Computed values

LiSbO3 (R3c) | r2SCAN | calculated density: 5.74 g/cm^3 | energy above the convex hull of competing phases: 20 meV per atom | crystal binding energy relative to isolated atoms: 4.36 eV/atom